Simulation summary

* Mo3SnS8 in Imm2, +0.75% biaxial strain in the (010) plane: PBE+D3(BJ) longest distance from S to its first shell of neighbours 2.586 Å, strain normal to the (010) plane -0.368 %
* monoclinic LaCuS2 in P21/c, monoclinic, under 8 GPa: PBEsol longest distance from S to its first shell of neighbours 2.432 Å, change in volume -8.501 %
* monoclinic In2S2Se in Cc, monoclinic, (001) biaxial strain, ε = -1.5%: PBEsol longest distance from S to its first shell of neighbours 2.778 Å, strain normal to the (001) plane 1.473 %
* monoclinic ordered CdS0.75Se0.25 in Cm, monoclinic, (001) biaxial strain, ε = -1.5%: PBE longest distance from S to its first shell of neighbours 2.585 Å, strain normal to the (001) plane 1.694 %
* orthorhombic CuGaSSe in Pmm2, orthorhombic, (001) biaxial strain, ε = +2%: PBE longest distance from S to its first shell of neighbours 2.393 Å, strain normal to the (001) plane -2.318 %
* monoclinic CdMg2ZnS3Se in Cm, monoclinic, (001) biaxial strain, ε = +2.4%: r2SCAN longest distance from S to its first shell of neighbours 2.565 Å, strain normal to the (001) plane -3.449 %
* monoclinic ordered SnS0.5Te0.5 in Pm, monoclinic, (010) biaxial strain, ε = -0.75%: PBEsol longest distance from S to its first shell of neighbours 2.741 Å, strain normal to the (010) plane 0.451 %
* orthorhombic Cd5S3SeTe in Imm2, orthorhombic, under 2 GPa: PBE longest distance from S to its first shell of neighbours 2.563 Å, change in volume -3.784 %